DFT results

According to r²SCAN, an In atom (bonded to 5 O; 3.95 Å from the defect) at interstitial H (charge +1; as a hydroxyl; nearest metals Zn at 2.5 Å, Ga at 2.7 Å, In at 2.8 Å, Zn at 2.9 Å and Zn at 3.0 Å) in a-InGaZnO4 (low density, 5.53 g/cc) (remark: not checked against measurements; a learned potential made the glass; without the cell's charged background, about 0.2 eV higher per unit of positive charge; with the core hole its sign may differ) has an In 1s binding energy shift without final-state effects, relative to the In average in the defect-free film of 0.00 eV and an initial-state ΔBE(In 1s) vs. the same atom without the defect of 0.09 eV.